{"compound": "AgAuMg2", "space_group": "Fm-3m", "method": "DFT-r2SCAN", "average Bader volume of Mg [Å^3]": 5.9, "average Bader volume of Ag [Å^3]": 25.9, "average Bader volume of Au [Å^3]": 32.9}